Simulation summary

With r2SCAN+rVV10, we obtain for Cs3Ce3YS8 (space group R-3m) a magnetic moment of 0.1 μB/atom. Calculations on monoclinic VPuCl6 (space group C2/m, no. 12) with r2SCAN+U+rVV10 yield a transport spin polarization of 100 %. Calculations on orthorhombic Zn3IrZr4 (space group Pmmm, no. 47) with r²SCAN yield a reflectance (λ = 450 nm) of 51 %, a reflectance (λ = 550 nm) of 56 %, a reflectance (λ = 633 nm) of 59 % and a reflectance (λ = 650 nm) of 59 %. With r²SCAN, we obtain for orthorhombic BaTeO3 (space group Pnma, no. 62) a ⟨q_Bader⟩(Ba) of 1.66 e, a ⟨q_Bader⟩(Te) of 2.23 e and a ⟨q_Bader⟩(O) of -1.30 e. Calculations on La4CoSnBi (space group Cmcm) with r²SCAN yield a mean La Bader volume of 25.9 Å³, a mean Co Bader volume of 20.4 Å³, a mean Sn Bader volume of 50.3 Å³ and a mean Bi Bader volume of 49.8 Å³. With r2SCAN+U, we obtain for orthorhombic CrMnCuO4 (space group Imma, no. 74) a single-crystal elastic constant C11 of 289 GPa, a single-crystal elastic constant C12 of 113 GPa, a single-crystal elastic constant C13 of 150 GPa, a single-crystal elastic constant C22 of 249 GPa, a single-crystal elastic constant C23 of 140 GPa and a single-crystal elastic constant C33 of 251 GPa. With r²SCAN, we obtain for orthorhombic Al2Ba (space group Imma, no. 74) an absolute value of the nuclear quadrupole coupling constant of aluminum of 1.18 MHz and a highest nuclear quadrupole resonance frequency of aluminum of 0.353 MHz. Calculations on Zn3Cr4(PO4)6 (space group P-1) with r2SCAN+U yield a conduction-band effective mass of 5.30 m0. Calculations on CaYNiO4 (space group I4mm) with r2SCAN+U yield an ε1 at 633 nm of 2.6 and an imaginary part of the dielectric function at 633 nm of 1.6. Calculations on post-aragonite SrCO3 (space group Pmmn, no. 59) with r²SCAN yield an electron density-of-states effective mass of 9.5 m0, an effective conduction band density of states (300 K) of 7.3e+20 per cm³, an energy separation between the two lowest conduction bands of 0.00 eV, an effective mass of a hole (m*h) of 1.8 m0, a mh* (DOS) of 2.7 m0 and a valence band effective density of states Nv at 300 K of 1.1e+20 per cm³. With r²SCAN, we obtain for HfMo2Mn9 (space group Cm) (remark: metallic, and in good metals electrons carry most of the heat) a bulk-to-shear modulus ratio of 1.07, a P-wave velocity VP of 4.86 km s⁻¹, a shear-wave speed cs of 3.14 km s⁻¹, an average sound velocity of 3.44 km s⁻¹, a Debye temperature θD of 426 K and a minimum phonon thermal conductivity of 1.1 W/(m·K). Calculations on orthorhombic RhO2H (space group Pmn21, no. 31) with HSE yield a computed Eg (direct) of 3.24 eV and a computed band gap including spin-orbit coupling of 2.78 eV. With r²SCAN, we obtain for orthorhombic Au8Ag4Si (space group Pmm2, no. 25) a density of states at the Fermi level with spin-orbit coupling of 0.28 per eV per atom. With r2SCAN with spin–orbit coupling, we obtain for trigonal Ca6N3HI2 (space group P-3m1, no. 164) an energy separation of the spin-split valence bands of 0.00 meV, a VB spin-splitting coefficient α of 0.00 eV Å, a conduction-band spin splitting of 0.00 meV and a SOC-induced spin-splitting parameter α (conduction band) of 0.00 eV Å. Calculations on PrB2C2 (space group P4/mbm) with r²SCAN yield a L* of 57, an a* coordinate in CIELAB color space of 10, a b* of 2 and a C*ab of 10. With r2SCAN+U+rVV10, we obtain for orthorhombic RbMnO2Cl3 (space group Pcca, no. 54) a smallest oxygen–oxygen separation d_min of 1.29 Å, a Mn–O nearest-neighbor distance of 2.00 Å, a Mn–Cl nearest-neighbor distance of 2.27 Å and a Rb–O nearest-neighbor distance of 3.17 Å. With HSE, we obtain for trigonal Mn2AgRb3Br9 (space group P-3m1, no. 164) a largest sphere-integrated Mn moment magnitude of 4.39 Bohr magnetons and a largest sphere-integrated Ag moment magnitude of 0.13 Bohr magnetons. Calculations on triclinic C24H32I6N4Pb (space group P-1, no. 2) with r2SCAN+rVV10 yield a ΔHf of -0.2 eV/atom. Calculations on tetragonal Ni4MgSr2Ge3 (space group P-4m2, no. 115) with r²SCAN yield an absolute value of the nuclear quadrupole coupling constant of magnesium of 3.57 MHz and a highest nuclear quadrupole resonance frequency of magnesium of 1.07 MHz. Calculations on monoclinic C11H18O3S2 (space group C2, no. 5) with r2SCAN+rVV10 yield an E above hull of 164 meV per atom, a cohesion energy of 4.40 eV/atom and a ρ of 1.45 g cm⁻³. With r²SCAN, we obtain for La3Pd7Si4 (space group C2/m) a reflectance (λ = 450 nm) of 49 %, a reflectance (λ = 550 nm) of 50 %, a reflectance (λ = 633 nm) of 47 % and a reflectance (λ = 650 nm) of 47 %. With r²SCAN, we obtain for tetragonal Sn2GaMg9 (space group P4/mmm, no. 123) a Mg–Ga nearest-neighbor distance of 3.05 Å, a smallest magnesium–magnesium separation d_min of 3.05 Å and a Mg–Sn nearest-neighbor distance of 3.12 Å. Calculations on cubic Hg3SrCs4F12 (space group Im-3m, no. 229) with r²SCAN yield an electron density-of-states effective mass of 0.54 m0, an effective conduction band density of states (300 K) of 1e+19 per cm³, an energy separation between the two lowest conduction bands of 2.14 eV, an effective mass of a hole (m*h) of 0.93 m0, a mh* (DOS) of 0.91 m0 and a valence band effective density of states Nv at 300 K of 2.2e+19 per cm³. Calculations on orthorhombic SnAg6Te4 (space group Fmm2, no. 42) with r2SCAN+rVV10 yield a bulk-to-shear modulus ratio of 3.95, a P-wave velocity VP of 2.99 km s⁻¹, a shear-wave speed cs of 1.30 km s⁻¹, an average sound velocity of 1.47 km s⁻¹, a Debye temperature θD of 150 K and a minimum phonon thermal conductivity of 0.36 W/(m·K).